{"compound": "a-InGaZnO4", "system": "O atom (bonded to 1 In and 3 Zn at 1.90 to 2.26 Å), pristine, quenched model 3", "method": "HSE06 on r2SCAN geometries", "remark": "such values missed their lab check; a learned potential made the glass", "electric quadrupole coupling constant C_Q of the O-17 nucleus [MHz]": 2.69}